Simulation summary

Formula, Case, Theory, Remark, Result
silyl-transfer reaction Ta(CH3)3Cl2 + SiH4 → Ta(SiH3)(CH3)3Cl + HCl in the gas phase, -, ωB97X-D3(BJ), -, ΔS of reaction at 1 bar and 298 K 5.0 J/(mol K); ZPE correction to ΔH_rxn -2.4 kJ/mol
"Al/Mo-terminated A15 Mo3Al(100) with a flat, clean surface", 1×1 surface unit cell, r2SCAN meta-GGA, not checked against measurements, interband reflection probability of electrons 0.31
clean molybdenum (110) surface, "reaction [C2H5S]* + Mo(CO)6 → [C2H5S]Mo(CO)5* + CO at a full inhibitor layer of ethanethiol (bound by EtSH → C2H5S* + ½ H2; 5.9 per nm²), less one molecule per cell,, 1.54 nm² surface unit cell", r2SCAN+rVV10, not checked against measurements; the separated products may be too high, "overall reaction energy, separated reactants to separated products -0.48 eV"
N2 adsorbed on the Al-terminated Al3Ti(110) surface, -, detailed balance with unit sticking on rev-vdW-DF2, this method missed its lab check on binding energies, "desorption rate constant at 200 °C, log10(k/s⁻¹) 9.2; desorption rate constant at 300 °C, log10(k/s⁻¹) 10.5; desorption rate constant at 400 °C, log10(k/s⁻¹) 11.4"
B4 ZnO, "tin-for-zinc substitution (Sn_Zn), charge +1, spin 1/2, about C3v symmetry, nucleus: O with 4 Zn at 1.95 to 1.97 Å, 4.99 Å from the atom with the most spin, mean of 3 alike", PBEsol on HSE06 geometries, probably depends on the cell's size, "a_iso(¹⁷O) -12.9 MHz; axial component of the ¹⁷O hyperfine tensor, (A∥ − A_iso)/2 -0.46 MHz; eQV_zz/h at the ¹⁷O nucleus -0.19 MHz; spin density integrated over the atom's Voronoi cell 0.007 electrons"
2-atom W cluster on α-SiO2(101) (cristobalite) with a surface F density of 4.9 nm⁻², not reacted with the substrate, HSE06+D3(BJ)//r2SCAN+rVV10, the same calculation in r2SCAN+rVV10 missed its lab check; rests on an intact structure that is metastable against reacting with the surface; the flat form isn't level, energy of the heaped or upright form less the flat-lying form 0.49 eV
layer of Co adatoms on the Si-terminated (111) surface of CoSi2, 1.12 nm² surface supercell, r2SCAN+rVV10//rev-vdW-DF2, not checked against measurements; the surface itself rearranges; at best metastable in rev-vdW-DF2; lies above a mixture of thinner and denser layers in rev-vdW-DF2; may include the slab's own magnetism, "mean formation energy per adsorbate at 13.5 per nm², against Co(s) 0.32 eV; mean formation energy per adsorbate at 16.1 per nm², against Co(s) 0.36 eV; mean formation energy per adsorbate at 21.5 per nm², against Co(s) 0.33 eV"
Zn substituting for Al at the Σ3 (112)[1-10] symmetric tilt grain boundary in CsCl-type RuAl, 1.15 solute atoms per nm², r2SCAN + Landauer transport, this method missed its lab check on pure metals' clean boundaries; may not be converged, added area-specific resistance vs. the undoped boundary 0.021 fΩ m²; area-specific resistance 0.676 fΩ m²; 1 − T̄ (T̄ = mean electron transmission probability) 47.9 %; area-normalized Landauer conductance 0.7093 ×10¹⁵ S/m²